Computed values

Compound	Space group	System	Theory	Remark	Result
Sc2BiAlO6	R-3, #148	-	revPBE	doubtful: it includes the strain energy of another functional's geometry	ΔEf -2.49 eV atom⁻¹
YScGaN3	P3m1	C substituting for N (next to 3 Ga and 3 Sc), 1 in 12	DFT-PBE	-	maximum site-projected spin moment 0.250 Bohr magnetons